## triclinic ordered GeSe0.75S0.25 (P-1, #2), carbon dopant on a germanium site, an ordered alloy, on the 2i site with 3 Se neighbours at a mean 2.55 Å, with the pure elements as reservoirs
r2SCAN+rVV10 with HSE06 band edges results
remark: not checked against measurements
ΔHf (EF = E_VBM + Eg/2): 4.08 eV
favoured charge state with the Fermi energy at the middle of the band gap: 0.00 e

## cleavage of an isolated B(SiH3)⁻ ion into B⁻ and neutral SiH3
ωB97M-V//ωB97X-D3(BJ) results
remark: not checked against measurements
ΔE of dissociation at 0 K: 3.17 eV

## bare Mo(110), Cl atom (bonded to 3 Mo of the surface; one of 2 alike) of reacted AlCl3 (split into AlCl (on Mo) and 2 × Cl (on Mo)), coverage 0.89 per nm²
RPBE ΔSCF on r2SCAN+rVV10 geometries results
remark: its lab check passed, but had no case like this; other products may be lower
Cl 2p3/2 core-level binding energy relative to EF (calibrated against one experimental peak): 199.46 eV

## the aqueous cleavage of the Sn-O bond of Sn(OH)3-OSi(OH)3 (a cluster model of a silicate of Sn) by H2O2 (keeping its O-O bond), 3 further explicit waters, etchant at 1 mol/L, a path on which the metal first binds the new group
LC-ωPBE-D3(BJ)/SMD//B3LYP-D4 results
remark: this method missed its lab check; includes the metal's uptake of water; the metal may hold too few waters; forms with a further bridge, which can be much lower, were left out
ΔG(separated reactants → reactant complex) at 25 °C: -35.3 kJ/mol
ΔG of TS1 for Sn-O bond formation at 25 °C with respect to the separate reactants: -11.4 kJ/mol
Gibbs energy change at 25 °C from the separated reactants to the first intermediate (bond uncleaved, metal bearing a new group other than water): -23.2 kJ/mol
Gibbs energy ΔG at 25 °C of transition state 2 (2 hydrogen transfers) referenced to infinitely separated reactants: 3.9 kJ/mol
free energy of intermediate 2, with the bond unbroken and a new non-aqua ligand on the metal centre, relative to the isolated reactants at 25 °C: -4.4 kJ/mol
relative Gibbs energy of TS3 (Sn-O scission, 25 °C, separated reactants = 0): 19.2 kJ/mol

## F_S in free-standing monolayer 1T-PtS2
DFT-HSE06 results
remark: may be a broken-symmetry spin state; such sites, shapes and spins missed their lab check
total magnetic moment (spin only) in charge state -1: 0.0 μ_B

## rutile tin(IV) oxide (P4_2/mnm, #136), molybdenum dopant on a tin site, charge +2, atom: Sn with 6 O at 2.02 to 2.18 Å, 3.2 Å from the defect
DFT-r2SCAN results
net Bader charge on Sn in the ground state: 2.57 e
Δq_Bader(Sn) relative to the pristine bulk: -0.01 e

## the reactant complex of the gas-phase protolysis Pt(CH3)2(cod) + HCl → Pt(CH3)(cod)Cl + CH4, singlet; cod: 1,5-cyclooctadiene
ωB97X-D3(BJ) results
interatomic distance R(Pt-C) for the bond cleaved during the reaction: 2.06 angstrom
Mayer bond order of the Pt–C bond broken in the reaction: 0.97
interatomic distance R(H-Cl) for the bond cleaved during the reaction: 1.31 angstrom
Mayer bond order of the H–Cl bond broken in the reaction: 0.82
Pt–Cl distance (bond formed in the reaction): 3.55 angstrom
Pt–Cl Mayer BO (bond made in the reaction): 0.11

## monoclinic gallium sesquioxide, hydrogen interstitial paired with the gallium vacancy, in its lowest form at each charge
DFT-r2SCAN results
remark: the supercell may bias an open shell's anisotropy; not checked against measurements
lowest eigenvalue of the elastic dipole tensor in charge state -1, with the Fermi level at the VBM (positive for lattice expansion): -11.7 eV
middle of the three eigenvalues of the elastic dipole P, charge state q = -1, Fermi level pinned at the VBM, P > 0 for expansion: -4.3 eV
largest principal value of the elastic dipole tensor in charge state -1 with the Fermi level at the VBM (positive for lattice expansion): 5.1 eV

## tetragonal TiAl3 (titanium trialuminide) (I4/mmm, #139), oxygen interstitial, another low site, O next to 1 Ti and 4 Al, 1.83 Å from the nearest ideal Ti site
DFT-r2SCAN results
remark: rough, from a coarse k-mesh
defect relaxation volume: 5.1 Å3

## bare Cu(111) slab, reaction [CHO2]* + HfCp(NMe2)3 → NMe2* + [CHO2]Hf(C5H5)(NMe2)2* (HfCp(NMe2)3 = (cyclopentadienyl)tris(dimethylamido)hafnium) at a full inhibitor layer of HCOOH (bound by HCOOH → CHO2* + ½ H2; 6.7 per nm²), less one molecule per cell,, 1.48 nm² cell, gas at 10 Pa
transition-state theory on r2SCAN+rVV10 results
remark: not checked against measurements; an unconfirmed saddle; the product can fall back, so it assumes a further step that takes 1 s; with estimated vibrations
log10 of the net rate per site in s⁻¹ at 150 °C, ignoring competing reactions: 1.3
log10 of the net rate per site in s⁻¹ at 250 °C, ignoring competing reactions: -2.0
log10 of the net rate per site in s⁻¹ at 350 °C, ignoring competing reactions: -4.1

## transition state of the gas-phase reaction Hf(CH3O)3Cp + SiF(OH)(OSiH3)2 → Hf(OSiF(OSiH3)2)(CH3O)3 + CpH, singlet path; second reactant: a molecular model of a silanol beside a fluoride; surface modeled: silica
ωB97X-D3(BJ) results
breaking Hf–C bond length: 2.58 angstrom
Mayer bond order of the scissile hafnium–carbon bond: 0.66
breaking H–O bond length: 1.24 angstrom
Mayer bond order of the scissile hydrogen–oxygen bond: 0.37
length of the forming Hf–O bond: 2.13 angstrom
Mayer bond order between the bond-forming Hf and O atoms: 0.56

## amorphous Al2O3 with 7.2×10¹⁴ OH/cm², reaction O-H* + acetone → O-(acetone·H)*, 1.11 nm² cell
rev-vdW-DF2//r2SCAN+rVV10 results
remark: r2SCAN+rVV10 missed its lab check on barriers; includes a surface proton's move; one patch of a glass that a learned potential made; the slab has a lower form
surface reaction barrier starting from the adsorbed state: 1.11 eV